Within SevenNet-l3i5 (machine-learned potential), CaNiAl in Pbcm is found to have a volume of 19.3 Å³ per atom.
As measured, Zn2SiO4 (willemite, R-3) has a band gap of 5.4 eV. Within HSE, Zn2SiO4 in P-3m1 is found to have a calculated widest gap near the Fermi level of 4.314 eV and a calculated gap between filled and empty levels of 4.314 eV.
Within HSE, the (100) surface of Zr4PtCu in I422 (13.3 Å film) is found to have a work function of 3.23 eV.
Within HSE, K2TlAgH4 in Imm2 is found to have a calculated band gap of 2.22 eV.
Vanadium replacing Si in CdI2-type SiS2 (1 in 9) was studied in HSE06+D3(BJ) (remark: doubtful: it includes the strain energy of another functional's geometry), where its substitution energy equals -0.24 eV.
In the lab, Al (fcc, Fm-3m) shows a work function of 4.41 eV ((001) face). The (001) surface of Al in P4132 (8.7 Å film) was studied in r2SCAN+D4, where its work function equals 4.14 eV.
Pd2CuSn in Pmmm was studied in r²SCAN, where its formation energy equals -0.33 eV per atom.
Nb substituting for V (site 1 of 4) in V2O3F3 in P1 (1 in 12) was studied in GGA-PBEsol, where its net spin moment of the cell equals 6 μB and its largest spin moment on one atom equals 0.665 μB.
ordered Cu2ZnSn0.5Ge0.5Se4 in Amm2 was studied in MACE-MPA-0 (machine-learned potential), where its shear modulus (Hill average) equals 21.90 GPa, its Young's modulus (Hill average) equals 58.23 GPa, its highest zone-centre vibration of the computed cell equals 237.2 cm⁻¹, its energy of mixing from Cu2ZnSnSe4 and Cu2ZnGeSe4 in the I-42m structure equals 3.393 meV/atom, its Poisson's ratio (Hill average) equals 0.330 and its longitudinal speed of sound in a polycrystal equals 3.998 km/s.
Within r2SCAN+rVV10, W replacing Zr (site 2 of 2) in Zr3CrSe6 in R-3 (1 in 9) is found to have a density of states within about 0.4 eV of the Fermi level of 0.380 states/eV per atom, a spin polarisation near the Fermi level of 25.30 %, a net spin moment of the cell of 10.51 μB and a largest spin moment on one atom of 3.718 μB.
Within HSE, Bi replacing Se (next to 1 Se) in LaSe2 in P21/c (1 in 16) (remark: doubtful: it includes the strain energy of another functional's geometry) is found to have a substitution energy of 1.43 eV.
Within MS0, the (11-20) surface of ordered PbS0.5Te0.5 in R3m (10.6 Å film) is found to have an electron affinity of 3.35 eV.
Within HISS, the (010) surface of BaSrCrO4 in P21/m (8.7 Å film) is found to have an electron affinity of 1.84 eV.
Within PBEsol+DMFT, the (110) surface of Co5Pt4 in I4/mmm (11.1 Å film) is found to have a largest lasting moment of a d shell in the paramagnet of 1.682 μB, a largest instantaneous moment of a d shell of 1.937 μB and a mass enhancement of the quasiparticles of 3.698.
Fe10Ga5Sn in Immm was studied in SevenNet-l3i5 (machine-learned potential) (remark: doubtful: the cell and its end members may not have kept one structure), where its energy of mixing from Fe5Ga3 and Fe5Sn3 in the Cmmm structure equals 14.40 meV/atom.
Within r²SCAN, LuScH2O2Se2 in Pm (remark: doubtful) is found to have a hole mass (harmonic mean over directions) of 0.713 m_e.